{"formula": "Tc-substituted 2H-WSe2 (P63/mmc, 4.17% of W replaced, N_Tc = 6.7×10²⁰ cm⁻³)", "case": "bulk layered crystal, periodic array of neutral dopants, at the undoped r2SCAN+rVV10 lattice, site symmetry mm2, no spin-orbit coupling", "xc": "r²SCAN on r²SCAN+rVV10 geometries", "remark": "not checked against measurements; another form is close in energy, and other methods may prefer it", "band centre of the minority-spin Tc d states in the conduction band above the VBM [eV]": 1.41, "E_min − E_VBM of the minority-spin Tc d level in the conduction band [eV]": 1.11, "top of the minority-spin-channel Tc d band inside the conduction band, referenced to the VBM [eV]": 1.64, "occupancy f of the Tc-d level in the CB (minority spin) [%]": 0.0, "Tc weight of the minority-spin Tc d level in the CB [%]": 30}